Computed values

The V$_{\mathrm{In}}$[0] defect in GaInN$_2$ [P-4m2, no. 115] (simulation box of 32 atoms) was studied in r²SCAN, where its net spin magnetic moment per cell equals 3 μB and its maximum site-projected spin moment equals 0.257 μB. The (110) surface of Li2AuGa [F-43m] (6.5 Å film) was studied in PBE+rVV10L, where its work function φ equals 3.79 eV. Within MACE-MPA-0 (machine-learned potential), the Hf$_{\mathrm{La}}$[0] defect in Hf$_2$YLaO$_7$ [Imma, no. 74] (44-atom supercell, referenced to the pure elements) is found to have a formation energy E$_f$ of 1.43 eV. Within DFT-LDA, the (100) facet of Ti$_2$SiGe [C2/m, no. 12] (8.7 Å thick film) is found to have a work function φ of 3.99 eV. The Sb$_{\mathrm{Sn}}$ defect (site 1 of 3) in Sn$_5$Ge$_{11}$ [Pmm2, no. 25] (1 out of 10) was studied in r2SCAN+SOC (remark: doubtful: it includes the strain energy of another functional's geometry), where its substitution energy equals 0.52 eV. Within r²SCAN, the (10-10) surface of Mg3Zn2CdO6 [P31m] (14.9 Å film) is found to have a computed direct band gap of 2.083 eV. Within r²SCAN, a 2D form of SnHf$_3$S$_6$Se$_2$ is found to have an E$_{vac}$ − E$_{CBM}$ of 6.02 eV. In$_2$TeSe [P6$_3$mc, no. 186] was studied in MACE-MPA-0+D3(BJ) (machine-learned potential), where its c$_{44}$ equals 6.05 GPa and its Poisson's ratio (Hill) equals 0.311. A neutral Al vacancy in zinc-blende AlP [F-43m] (54-atom cell, Al-rich) was studied in GGA-PBE (remark: doubtful), where its formation energy E$_f$ equals 4.93 eV. Within r²SCAN, PdSeS [P2$_1$/c, no. 14] (remark: doubtful: it includes the strain energy of another functional's geometry) is found to have a formation energy of -0.32 eV per atom. Within rigid-ion Morse (force field), TiSnSr$_2$O$_6$ [P4/mmm, no. 123] is found to have a bulk elastic modulus of 162 GPa. A film with its surfaces parallel to the (010) planes of FeCo (≈8-Å-thick layer, film plane {110} in the underlying cubic frame) was studied in GGA-PBEsol, where its magnetic moment equals 2.25 μB/atom. Within GGA-PBEsol, the Sn$_{\mathrm{Al}}$ defect (next to 6 Al and 6 Cu) in eta2-CuAl (1 out of 15) is found to have a substitution energy of 1.25 eV. Si4GeC3 [P-43m] was studied in GGA-PBEsol, where its VRH shear modulus G equals 107.6 GPa, its Young's modulus E in the Hill approximation equals 264.2 GPa, its excess enthalpy over a mechanical mixture of F-43m SiGe and F-43m SiC equals 389.2 meV per atom, its Poisson's ratio (Hill) equals 0.228, its empirically predicted hardness H$_V$ equals 16.24 GPa and its aggregate compressional wave velocity V$_P$ equals 9.159 km/s. Within GGA-PBE, the (11-20) facet of AlGa$_2$P$_2$As [P3m1, no. 156] (7.9 Å thick film) is found to have an E$_{vac}$ − E$_{CBM}$ of 4.11 eV. Within PET-OMat-S (machine-learned potential), the V$_{\mathrm{Si}}$[0] defect (5-fold site) in PtBaSi$_3$ [I4mm, no. 107] (25-atom supercell, referenced to the pure elements) is found to have a formation energy E$_f$ of 1.33 eV. A neutral Si interstitial in GeSiCSn [Pm] (24-atom cell) was studied in PBE+D3(BJ), where its DOS near E$_F$ (about ±0.4 eV) equals 0.229 states/eV per atom. The V$_{\mathrm{Sr}}$[0] defect in Ca$_2$SrF$_6$ [I4/mmm, no. 139] (36-atom supercell, referenced to the pure elements) was studied in r2SCAN+D3(BJ) (remark: doubtful: it includes the strain energy of another functional's geometry), where its formation energy E$_f$ equals 15.18 eV. As measured, Ga2O3 (C2/m) has a formation enthalpy of -1080 kJ/mol (298 K). beta-gallium sesquioxide [C2/m, no. 12] was studied in WC, where its formation energy equals -2.00 eV per atom. Within r²SCAN, the (11-20) facet of Zn$_4$S$_3$Se [P3m1, no. 156] (5.7 Å thick film) is found to have a computed bandgap energy of 3.14 eV. Within GGA-PBE, the (10-10) facet of alpha-nickel sulphide [P6$_3$/mmc, no. 194] (12.0 Å thick film) is found to have a DOS near E$_F$ (about ±0.2 eV) of 0.728 states/eV per atom. CuAu$_6$ [R-3m, no. 166] was studied in EAM (force field), where its lowest zone-center optical phonon frequency (negative if imaginary) equals 19.90 cm-1. Within HSE06@PBE, the (11-20) facet of Zn$_3$MgO$_4$ [P3m1, no. 156] (4.9 Å thick film) is found to have an E$_{vac}$ − E$_{CBM}$ of 3.73 eV. The (110) facet of Nb$_4$PBr [P4mm, no. 99] (4.8 Å thick film) was studied in GGA-PBE, where its specific surface energy equals 0.99 J m⁻². Within GGA-PBEsol, a neutral Zn vacancy in spinel ZnIn2O4 [Fd-3m] (28-atom cell) is found to have an average nearest-neighbor outward relaxation at the defect site of 0.158 Å and a largest displacement of a host atom of 0.158 Å. Within r²SCAN, normal spinel magnesium orthostannate [Fd-3m, no. 227] is found to have an average volume per atom of 11.2 A^3/atom. The Ga$_{\mathrm{Ni}}$ defect in Cu$_6$NiPt [P4/mmm, no. 123] (1 out of 4) was studied in GGA-PBEsol, where its DOS near E$_F$ (about ±0.4 eV) equals 0.393 states/eV per atom. The V$_{\mathrm{Hf}}$[0] defect (next to 6 Hf, 2 Y and 4 Zr) in ZrHf$_2$Y [Pmm2, no. 25] (32-atom supercell, referenced to the pure elements) was studied in r²SCAN, where its formation energy E$_f$ equals 2.86 eV. Within SevenNet-l3i5+D3(BJ) (machine-learned potential), the (100) facet of beta-GaAlO$_3$ (5.9 Å thick film) is found to have a specific surface energy of 0.68 J m⁻². The (100) facet of niobium hemicarbide (Nb$_2$C) [Pnma, no. 62] (21.7 Å thick film) was studied in GGA-PBEsol, where its work function φ equals 3.34 eV. In substituting for Si (site 2 of 2) in Ge3Si3N8 [C2] (1 in 6) was studied in DFT-LDA, where its substitution energy equals 4.38 eV. Within GGA-PBE, Ti$_2$CN [P4/mmm, no. 123] is found to have a formation energy of -1.34 eV per atom.